Simulation summary

Pd2Cl5F3 (Cm, no. 8), (001) plane strained biaxially by -1.2%; r2SCAN; lowest optical phonon at the zone centre (negative if imaginary): 64.65 cm⁻¹
calcium tin telluride (CaSnTe2) (P4/mmm, no. 123); LDA; hole mass (harmonic mean over directions): 0.058 m_e
MnAgGa intermetallic (P63/mmc, no. 194); PET-OMat-S (machine-learned potential); bulk modulus: 85 GPa
GaBr2I (C2/m, no. 12), pressure: 1 GPa; HSE06+D3; calculated smallest direct gap: 3.867 eV
Zn2CdTeO6 (R3, no. 146); r2SCAN-L; calculated smallest direct gap: 1.288 eV
CdGaSbS (R3m, no. 160); PET-OMAD-S (machine-learned potential); bulk modulus: 52 GPa
Cu2Sc2SO3 (Cm, no. 8); SevenNet-0 (machine-learned potential) (remark: without LO-TO splitting); highest zone-center phonon frequency: 588 cm-1
In3Ga2As2P3 (R3m); HISS; calculated band gap: 1.08 eV
Cd2HgZnS4 (R3m), +3% uniaxial strain along [1-100], other dimensions held; HSE06; mean distance to the nearest neighbour: 2.492 Å; shortest distance from Cd to its first shell of neighbours: 2.549 Å; longest distance from Cd to its first shell of neighbours: 2.565 Å
copper scandium gallium sulfide (Cu2ScGaS4) (I-4, no. 82); LDA; volume: 18.8 Å³/atom
Pb3SnSe3Te (R3m, no. 160), -3% biaxial strain in (0001), no Poisson relaxation; HSE06; calculated smallest direct gap: 0.370 eV
NbTa3CN3 (P3m1); PET-OMat-S (machine-learned potential); elastic constant C44: 171.7 GPa; Poisson's ratio (Hill average): 0.243; longitudinal speed of sound in a polycrystal: 6.748 km/s; transverse speed of sound in a polycrystal: 3.931 km/s; elastic Debye temperature: 581.5 K
sodium gold telluride (Na3AuTe2) (R-3c, no. 167); PET-OMat-S (machine-learned potential); formation energy: -0.78 eV/atom
HfZrC (Pmn21); PBEsol; formation energy: -0.65 eV/atom
tin silicide (SnSi5) (I-4m2, no. 119); HSE06; calculated band gap: 0.92 eV
NbCuSn intermetallic (P63/mmc, no. 194); r2SCAN-L; density of states within about 0.2 eV of the Fermi level: 0.955 states/eV per atom
scandium copper yttrium oxide (ScCu2YO4) (P-3m1, no. 164), with the lattice vectors of ScCu2InO4; HSE06; calculated smallest direct gap: 3.781 eV
manganese aluminum oxide (MnAlO3) (R-3, no. 148); PBEsol (remark: not the ground state); lowest optical phonon at the zone centre (negative if imaginary): -98.67 cm⁻¹
LaPd2GeSi (I4mm), on the lattice of LaCu2GeSi; PBEsol; density of states within about 0.2 eV of the Fermi level: 0.571 states/eV per atom
cesium gold chloride (Cs2AuCl) (Cmcm, no. 63); PBEsol; bulk modulus: 13 GPa
Sr4OSe3 (Pmmm, no. 47); r2SCAN; volume: 27.6 Å³/atom
Ga2Al2N3P (P3m1, no. 156), ε = +2.4% along [1-100], all other strain components zero; PBEsol (remark: doubtful); electron-phonon coupling constant λ: 0.168; electrons' mean free path at 300 K: 41.82 nm
CdSiN2 (I-42d, no. 122), -2.25% biaxial strain in (001), no Poisson relaxation; r2SCAN; energy relative to the unstrained cell: 17.87 meV/atom; mean in-plane stress, positive in tension: -10.97 GPa
cobalt chromium selenide (Co2CrSe4) (P-42m, no. 111); HSE06 (remark: doubtful: it includes the strain energy of another functional's geometry); formation energy: -0.35 eV/atom